Calculated properties

Task: estimate the r2SCAN result for an In atom (neighbours O at 2.06, 2.07, 2.11 and 2.38 Å; H at 1.99 Å; nearest metal Zn at 3.21 Å; 1.99 Å from the defect) at interstitial H (charge -1; as H on metal; nearest metals In at 2.0 Å, In at 2.0 Å, Zn at 2.4 Å, Zn at 2.9 Å and In at 3.1 Å) in underdense amorphous InGaZnO<sub>4</sub> of density 5.53 g/cm³ (remark: not checked against measurements; a learned potential made the glass; usually not the lowest form at this charge; without the cell's charged background, about 0.2 eV higher per unit of positive charge; with the core hole its sign may differ).
Answer: In 1s XPS binding energy shift (initial-state approximation) referenced to the mean of all In sites in the defect-free film 0.17 eV and defect-induced initial-state shift in the In 1s binding energy of the same atom -0.36 eV

Task: estimate the optB88-vdW//rev-vdW-DF2 result for CH3C(CH3)O adsorbed on Si/Ti-terminated Ti5Si3(0001) (remark: the same calculation in rev-vdW-DF2 missed its lab check; the program warned about an electronic state).
Answer: adsorption energy ΔE<sub>ads</sub> (exothermic negative) -2.76 eV and formation energy referenced to gas-phase CH<sub>4</sub>, H<sub>2</sub>O and H<sub>2</sub> 0.06 eV

Task: estimate the r2SCAN+rVV10 result for a free-standing (111) film of 4 cation layers cut from cubic P-43m HfO2 (bare, held to its symmetry) (remark: not checked against measurements).
Answer: polymorph energy of the bulk from which the slab was cut, measured from the monoclinic (P21/c) bulk 152.1 meV per cation

Task: estimate the r2SCAN+rVV10//rev-vdW-DF2 result for the surface reaction AlH<sub>2</sub>I_ads → AlH<sub>2</sub>_ads + I_ads on NiAl(110), Al/Ni termination (remark: this method puts whole depositions too far uphill).
Answer: reaction energy with each species adsorbed separately -0.16 eV